formula & case & functional & remark & result \\
\hline
polar Pca2₁ HfO$_{2}$ with cation-site fractions of 6.25% La and 6.25% V & stress-free, one Hf$_{28}$La$_{2}$V$_{2}$O$_{64}$ SQS, most favourable unconstrained ferroelectric reversal path identified in a cell of 32 f.u. & r2SCAN+rVV10 & - & volume per cation site (TS) 34.16 Å^3; calculated bandgap energy (at the transition state) 2.4 eV \\
(Y, W):ZrO$_{2}$, antipolar orthorhombic Pbca, Y/(all cations) = 6.25%, W/(all cations) = 3.12% & zero external stress, random alloy modelled by one Zr$_{29}$Y$_{2}$WO$_{64}$ SQS & r2SCAN+rVV10 & - & cell volume divided by the number of cation sites 33.84 Å^3 \\
non-polar orthorhombic (Pbcn) ZrO2 with S on 3.12% of the anion sites & variable-cell relaxation to zero stress, Zr$_{32}$O$_{62}$S$_{2}$ supercell & r2SCAN+rVV10 & - & cell volume divided by the number of cation sites 37.06 Å^3 \\
polar orthorhombic HfO$_{2}$ doped with 3.12% Sr (cation-site basis) with both compensating (1.56%) and uncompensated (3.12%) vacancies on the O sites & stress-free cell, one SQS of composition Hf$_{31}$SrO$_{61}$, uniform +P to -P reversal, polar ↔ spacer layers & r2SCAN+rVV10 & - & volume per cation site (TS) 33.28 Å^3; calculated bandgap energy (at the transition state) 1.6 eV \\
polar orthorhombic (Pca21) HfO$_{2}$ with Gd on 12.5% of the cation sites and compensating vacancies on 3.12% of the O sites & (111) epitaxial film, biaxial strain of -2%, alloy modelled by one Hf$_{28}$Gd$_{4}$O$_{62}$ SQS, spatially uniform switching where the spacer layers turn polar and the polar layers turn into spacers & r2SCAN+rVV10 & includes an atom's hop to another site; 4f levels left out & volume per cation site (TS) 33.37 Å^3; calculated bandgap energy (at the transition state) 4.3 eV \\
(Ca, Hf) co-doped layered hexagonal AlN with 8.33% Ca and 8.33% Hf on the cation sites, layers held flat & wz (0001) in-plane lattice, ε$_{∥}$ = -1%, 1 SQS, Al$_{40}$Ca$_{4}$Hf$_{4}$N$_{48}$ & r2SCAN+rVV10 & - & cell volume divided by the number of cation sites 20.06 Å^3; lattice constant ratio (c/a) 1.453; average in-plane stress (positive = tensile, negative = compressive) -33.9 GPa \\
wurtzite GaN with Lu on 33.3% of the cation sites & (0001) film at 0% biaxial strain, one quasi-random Ga32Lu16N48 cell, uniform polarization reversal through the layered hexagonal structure & r2SCAN+rVV10 & - & volume per cation site (TS) 24.47 Å^3; c/a (TS) 1.493; calculated bandgap energy (at the transition state) 1.9 eV \\
polar Pca2₁ ZrO$_{2}$ with cation-site fractions of 12.5% La and 6.25% W & unstressed, one Zr$_{26}$La$_{4}$W$_{2}$O$_{64}$ SQS, uniform polarization inversion, polar → tetragonal → reversed polar & r2SCAN+rVV10 & the tetragonal structure is distorted & volume per cation site (TS) 35.76 Å^3; calculated bandgap energy (at the transition state) 2.9 eV \\
Pca2₁ HfO$_{2}$ with 3.12% Al on cation sites and 1.56% H on anion sites & fully relaxed, one Hf$_{31}$AlO$_{63}$H SQS, uniform shift-across (SA) switching path through Pbcm, O passing through the cation planes & r2SCAN+rVV10 & - & volume per cation site (TS) 32.02 Å^3; calculated bandgap energy (at the transition state) 4.8 eV \\
Tm:Hf$_{0.5}$Zr$_{0.5}$O$_{2}$ in the antipolar Pbca phase, 6.25 cation% Tm, with compensating V_O on 1.56% of O sites & zero external stress, random alloy modelled by one Hf$_{15}$Zr$_{15}$Tm$_{2}$O$_{63}$ SQS & r2SCAN+rVV10 & - & cell volume divided by the number of cation sites 33.58 Å^3 \\
rs-Al$_{0.75}$Sc$_{0.25}$N with 8.33 cation% Ca and 8.33 cation% Hf & zero external stress, random alloy modelled by one Al$_{28}$Sc$_{12}$Hf$_{4}$Ca$_{4}$N$_{48}$ SQS & r2SCAN+rVV10 & - & cell volume divided by the number of cation sites 19.86 Å^3 \\
polar orthorhombic (Pca21) ZrO$_{2}$ with Ca on 6.25% of the cation sites and compensating vacancies on 3.12% of the O sites & (001)-oriented film at +2% biaxial strain, single Zr$_{30}$Ca$_{2}$O$_{62}$ special quasirandom structure & r2SCAN+rVV10 & the polar phase is strongly distorted & cell volume divided by the number of cation sites 35.08 Å^3; ⟨δ$_{polar}$⟩ of the anions from fluorite sites 0.180 Å; average in-plane stress (positive = tensile, negative = compressive) 7.7 GPa \\